First-principles data

Q: What does r²SCAN+rVV10 give for mercury titanate (R3̄c)?
A: The mean electron mass is 0.47 electron masses.

Task: estimate the DFT (r2SCAN) result for PbYCuSe₃ (Cmcm).
Answer: mean electron mass 0.59 electron masses

Q: What does DFT (r2SCAN) give for AgLuS₂ (I4₁md)?
A: The mean electron mass is 0.30 electron masses.

Task: estimate the HSE06 with spin-orbit coupling where it matters result for SrMgCdP₂ (P3m1).
Answer: mean electron mass 0.38 electron masses